Simulation summary

1. Zr2TaSe6 (R-3), sheet, 1 layer: DFT (LDA) (remark: doubtful: it includes the strain energy of another functional's geometry) enthalpy of formation -1.07 eV atom⁻¹
2. AuAgIn4 (P4/mmm): DFT-HSE06 (remark: doubtful: it includes the strain energy of another functional's geometry) enthalpy of formation -0.15 eV atom⁻¹
3. PoGa₂Se₄ (I4/m, tetragonal): DFT (LDA) (remark: doubtful: it includes the strain energy of another functional's geometry) enthalpy of formation -0.44 eV atom⁻¹
4. Cs3RbBa4As2Sb2 (I4mm): DFT-r2SCAN enthalpy of formation -0.95 eV atom⁻¹